When the band of the Si-N stretch of NH2 bonded to Si (mixed with the motion of the slab's own bonds; one mode per cell) at the reacting site after the step N-H* + HfCp(NMe2)3 → N-Hf(C5H5)(NMe2)2* + HNMe2 on NH$_{2}$/NH-terminated β-Si$_{3}$N$_{4}$(0001) (6.0 NH$_{2}$ nm⁻², 6.0 NH nm⁻²) (1.5 nm² surface cell) is calculated with rev-vdW-DF2 (remark: such values missed their lab check in r2SCAN+rVV10; the product may have lower forms), the harmonic wavenumber is 829 cm-1. We ran scalar-relativistic r2SCAN on an isolated neutral Ga–Ge atom pair (lowest-energy state found, separate α and β spatial orbitals) and found that its expectation value of S² (2 Å apart) is 3.75 and its expectation value of S² (2.2 Å apart) is 3.75. When low-density amorphous InGaZnO$_{4}$ (4.75 g/cm³) with one O atom replaced by N (O site, originally CN = 3 with r(O–Ga) = 1.83, 1.85 Å and r(O–Zn) = 1.90 Å, E$_{C}$ − E$_{F}$ = 0, w.r.t. ½N$_{2}$ and ½O$_{2}$) is calculated with HISS (remark: a learned potential made the glass; not checked against measurements, and a related check on crystals missed; a single hole may be bound too weakly; one site in one model), the formation energy (charge 0) is 4.79 eV. We ran B2GP-PLYP-D3(BJ)//ωB97X-D3(BJ) on e + SnH(NH$_{2}$)$_{2}$ → H + Sn(NH$_{2}$)$_{2}$+ + 2e (dissociative ionization, gas phase) (remark: not checked against measurements) and found that its thermochemical threshold energy at 0 K is 9.36 eV. When aqueous Si–N cleavage of the Si(NHSiH$_{3}$)$_{2}$(OH)-NHSiH$_{3}$ cluster model of SiN_x with water as the reactant and NH$_{3}$ as the promoter (3 additional explicit water molecules, 1 M etchant, associative mechanism) is calculated with PBE0-D3(BJ)/SMD//B3LYP-D4 (remark: this method missed its lab check; the change with temperature is unreliable; ωB97M-V's Si-N barriers are far below those from measured etch rates), the log10 of the Eyring rate per bond in s⁻¹ (80 °C, 1 mol/L of etchant) is 1.2. When an O atom (bonded to 2 Ga and 1 Zn at 1.82 to 1.98 Å) (the higher in coupling of 2 such) in non-crystalline Ga-Zn oxide of metal composition Ga:Zn = 1:1 (defect-free quenched configuration #2) is calculated with LAK on r2SCAN geometries (remark: such values missed their lab check; a learned potential made the glass), the quadrupole coupling C_Q of ¹⁷O is 5.23 MHz. When a Ga atom (bonded to 5 O; 3.33 Å from the defect) at interstitial H (charge +1; as a hydroxyl; nearest metals Ga at 2.3 Å, Ga at 2.3 Å, Zn at 2.7 Å, In at 2.8 Å and Zn at 3.0 Å) in amorphous indium gallium zinc oxide with an atomic ratio of In:Ga:Zn = 2:1:2 is calculated with r2SCAN meta-GGA (remark: such values missed their lab check; a learned potential made the glass), the quadrupole coupling C_Q of ⁷¹Ga is 14.4 MHz and the field-gradient asymmetry η is 0.48. When gaseous HfCl(OH) (name: chloro(hydroxo)hafnium) is calculated with B2GP-PLYP-D3(BJ)//ωB97X-D3(BJ) (remark: not checked against measurements; the spin-orbit correction may lower a closed shell slightly too much), the vertical ionization energy is 7.54 eV, the adiabatic ionization energy is 7.05 eV, the vertical electron affinity is 0.61 eV and the adiabatic electron affinity is 0.74 eV. When FeSi-type RhSi (geometry optimized at the r²SCAN level) is calculated with HSE06 + Boltzmann transport with a constant mean free path (remark: not checked against measurements), the transverse orbital magnetoresistance Δρ/ρ (averaged over three axes, with field times mean free path at 100 T nm) is 1.8 %, the transverse orbital magnetoresistance Δρ/ρ (averaged over three axes, with field times mean free path at 1000 T nm) is 69 %, the longitudinal orbital magnetoresistance Δρ/ρ (averaged over three axes, with field times mean free path at 100 T nm) is 0.36 % and the longitudinal orbital magnetoresistance Δρ/ρ (averaged over three axes, with field times mean free path at 1000 T nm) is 5.5 %. We ran r2SCAN+rVV10 on w-Al$_{0.67}$Sc$_{0.33}$N:(Mg,O) with Mg substituting 8.33% of cations and O substituting 8.33% of anions (unstressed, disorder represented by a single Al$_{28}$Sc$_{16}$Mg$_{4}$N$_{44}$O$_{4}$ quasirandom cell) and found that its mean Born effective charge of Al (perpendicular to c) is 2.63 e, its mean Born effective charge of Al (along c) is 2.72 e, its mean Born effective charge of Sc (perpendicular to c) is 3.03 e, its mean Born effective charge of Sc (along c) is 3.30 e, its mean Born effective charge of Mg (perpendicular to c) is 1.91 e and its mean Born effective charge of Mg (along c) is 2.13 e. We ran r2SCAN meta-GGA on a Si dangling bond (backed by three O) near the interface of SiO2 on Si0.5Ge0.5(001) strained to Si (3.2 Å into the amorphous SiO2 from interface 2, Fermi level at the VBM of Si0.5Ge0.5, against H2 molecules) (remark: one site in one model; not checked against measurements) and found that its formation energy from the H-passivated site (charge +1) is 2.64 eV, its formation energy from the H-passivated site (charge 0) is 1.88 eV and its formation energy from the H-passivated site (charge -1) is 2.62 eV. We ran r2SCAN on r2SCAN+rVV10 geometries on an O atom (bonded to C and Si, and to Al of the surface) of intact adsorbed Si(OEt)4 on bare, unpassivated (0001) surface of the α polymorph of Al$_{2}$O$_{3}$ (adsorbate coverage of 0.73 per nm²) and found that its Bader charge of O (ground state) is -1.43 e, its Bader charge of O (with the core hole, counting its charge) is -0.83 e and its adsorbate's gain of Bader electrons with the core hole (which overstates the charge transfer) is 0.11. When a freestanding HfO$_{2}$ thin film with (111) orientation and 5 cation layers derived from the R3 bulk structure (hkl for a 5.1 × 5.1 × 5.1 Å cell, 1 × (F⁻ added on the + face, O → F on the − face) per 44 Å² cell) is calculated with PBEsol on r2SCAN+rVV10 geometries (remark: not checked against measurements), the energy of the crystal that it was cut from relative to the bulk monoclinic (P21/c) phase is 192.5 meV per cation. When Se_ad on free-standing ML h-BN is calculated with rev-vdW-DF2 (remark: not checked against measurements), the binding energy of the free neutral atom to the sheet (positive if bound) is 0.65 eV. When conversion of the ring species cyclo[CH(CH$_{2}$CH$_{3}$)CH$_{2}$CH$_{2}$CH$_{2}$CH$_{2}$]* to cyclo[C(CH$_{2}$CH$_{3}$)CH$_{2}$CH$_{2}$CH$_{2}$CH$_{2}$]* with release of H* onto Al/Co-terminated CoAl(110) is calculated with rev-vdW-DF2 (remark: not checked against measurements), the reaction energy (each species adsorbed separately) is 0.35 eV. We ran r2SCAN with semicore states on an O atom (bonded to 2 In and 1 Ga at 1.79 to 2.12 Å) in non-crystalline In-Ga oxide of metal composition In:Ga = 3:1 (defect-free quenched configuration #2) (remark: such values missed their lab check; a learned potential made the glass) and found that its quadrupole coupling C_Q of ¹⁷O is 4.58 MHz.